compound; symmetry; case; method; remark; result; experiment
Ga2NiRh3; Cmmm; -; SevenNet-l3i5 (machine-learned potential); -; E_f -0.47 eV per atom; -
BCo; P6_3/mmc; -; AM05; -; "density of states within about 0.2 eV of the Fermi energy 0.196 states/eV per atom; average vF 5.366 10⁵ m/s"; -
O3PbZr; Imma; -; HSE06 hybrid DFT; -; "mass density 8.172 g/cm³; mean distance to the closest neighbouring atom 2.200 angstrom; a-axis length 5.847 angstrom; lattice parameter b 8.185 angstrom; c 5.883 angstrom; mean distance d_avg of the 5 nearest atoms from the Pb site 2.613 angstrom"; O3PbZr (Pbam): density 8.3 g/cm³
BaSeSrTe; R3m; -; HSE06 hybrid DFT; -; average electron effective mass 0.38 m_0; -
KIrS2; R3m; +1.5% uniaxial strain along [0001]; HSE06 hybrid DFT; -; wavenumber of the lowest-lying optical phonon at the Brillouin zone centre (negative if imaginary) 97.95 cm^-1; -
LuAu5; F-43m; -; DFT (PBEsol); without LO-TO splitting; highest Γ-point phonon frequency 246 cm^-1; -
Ga4N3P; Pm; keeping the Al4N3P lattice; r2SCAN meta-GGA; -; wavenumber of the lowest-lying optical phonon at the Brillouin zone centre (negative if imaginary) 81.47 cm^-1; -
beta-AuSe; -; uniaxial strain ∥ [001]: +1.5%; rVV10; -; "density of states within about 0.2 eV of the Fermi energy 0.135 states/eV per atom; total energy per atom referenced to zero strain 0.497 meV/atom; uniaxial stress (+ tensile, − compressive) 0.411 GPa"; -
Li3O4P; I-42m; -; r2SCAN meta-GGA; -; "a-axis length 4.321 angstrom; c 8.192 angstrom; mass density 2.515 g/cm³; mean distance to the closest neighbouring atom 1.700 angstrom"; Li3O4P (lithiophosphate): density 2.48 g/cm³
AgCaCuSi2; I-4m2; -; AM05; -; E_f -0.36 eV per atom; -
Ta4Nb3; I4/mmm; -; HSE06 hybrid DFT; -; wavenumber of the lowest-lying optical phonon at the Brillouin zone centre (negative if imaginary) 42.34 cm^-1; -
CuGa2Pd4Sc; P4/mmm; -; r2SCAN meta-GGA; -; "mass density 9.456 g/cm³; mean distance to the closest neighbouring atom 2.660 angstrom; mean distance d_avg of the 8 nearest atoms from the Cu site 2.641 angstrom"; -